DFT results

According to PBEsol, orthorhombic CoPt2Cu (Pmmm) has an incompressibility of 240 GPa.
According to PBEsol, TaTiC (P31m) has an incompressibility of 233 GPa.
According to LDA, cubic MgZr3C (Pm-3m) has an incompressibility of 133 GPa.
According to MACE-MPA-0+D3(BJ) (machine-learned potential), InNbS4 (P2/c) has an incompressibility of 74 GPa.